First-principles data

[DD-RSH-CAM] HZO in P2_1, No. 4, substitutional P impurity at the O site (P_{O}), ordered alloy, 2a site coordinated by 2 Zr, 1 Hf and 1 O at an average distance of 2.21 Å: shortest P–Zr bond length, q = -1 = 2.38 angstrom, phosphorus displacement from the lattice site in the -1 charge state = 0.61 angstrom
[HSE06 hybrid DFT] polar orthorhombic zirconium oxide, substitutional P impurity at the O site (P_{O}), at the 4a Wyckoff position with 3 Zr + 1 O neighbours, average distance 2.23 Å: shortest P–Zr bond length, q = -1 = 2.38 angstrom, phosphorus displacement from the lattice site in the -1 charge state = 0.64 angstrom